MnZnZr$_{2}$ in P4/mmm, under an applied pressure of 2.5 GPa by GGA-PBEsol => mean density of states in a window of roughly ±0.2 eV centred on E$_{F}$ 0.785 states/eV per atom, mean Fermi speed 3.390 10⁵ m/s